Ge3Si5 (Pmm2)
functional: GGA-PBEsol
computed smallest direct gap: 0.516 eV

4H-silicon carbide, initially P63mc, polymorph 1
functional: PET-MAD-S 1.6 (machine-learned potential)
remark: doubtful: it includes the strain energy of another functional's geometry
formation energy: -0.3 eV per atom
measured: formation enthalpy = -66.6 kJ/mol (4H)

monoclinic Pd5CoGe2Si (Pm, #6)
functional: MACE-MPA-0 (machine-learned potential)
volume: 15 Å³ per atom

LiBiO3 (R-3)
functional: GGA-PBE
volume: 13 Å³ per atom

monoclinic PbSi3C2Ge2 (Pm, #6), +2% axial strain in the [001] direction
functional: SevenNet-0 (machine-learned potential)
energy relative to the unstrained cell: 1.822 meV/atom
uniaxial stress, positive in tension: 1.681 GPa

tetragonal ordered Ga0.4Al0.6As (I-4m2, #119), +1.6% (001) biaxial strain
functional: GGA-PBE
strain normal to the (001) plane: -1.474 %

rhombohedral ordered PtAs1.75Sb0.25 (R3, #146)
functional: MACE-MPA-0 (machine-learned potential)
remark: without LO-TO splitting
highest zone-center phonon: 260 cm⁻¹

monoclinic W7Al (P2/m, #10)
functional: EAM (force field)
bulk modulus: 247 GPa

monoclinic CoFe2Mn (P2/m, #10), +2% (001) biaxial strain
functional: MEAM (force field)
volume: 12 Å³ per atom

tetragonal CaFCl (P4/nmm, #129), -0.75% (001) biaxial strain
functional: GGA-PBE
computed band gap: 5.6 eV

Mg2AsCl (R3m)
functional: PBE+D3(BJ)
remark: doubtful
shear modulus (Hill average): 7.02 GPa
Young's modulus (Hill average): 19.55 GPa
elastic constant C11: 67.28 GPa
elastic constant C12: 47.74 GPa
elastic constant C13: 18.37 GPa
elastic constant C33: 24.27 GPa

Heusler SnMnNi2, -0.8% (111) biaxial strain
functional: GGA-PBEsol
density of states within about 0.2 eV of the Fermi level: 0.656 states/eV per atom
mean Fermi velocity: 4.337 10⁵ m/s
spin polarisation near the Fermi level: -28.54 %
largest spin moment on one atom: 3.334 μB
energy relative to the unstrained cell: 1.815 meV/atom
mean in-plane stress, positive in tension: -2.602 GPa

rhombohedral TiCs4GeCl12 (R-3m, #166)
functional: LDA
computed band gap: 2.2 eV

triclinic ZrCaNa2O4 (P1, #1)
functional: GGA-PBE
remark: doubtful: it includes the strain energy of another functional's geometry
formation energy: -2.7 eV per atom

Ti4PdPt3Sn4 (P-43m), +2.25% shear strain between [110] and [001]
functional: BLYP
computed band gap: 0.7 eV

hexagonal lithium rubidium sulfate (P6_3, #173)
functional: MACE-MPA-0 (machine-learned potential)
lowest optical phonon at the zone centre (negative if imaginary): 63.77 cm⁻¹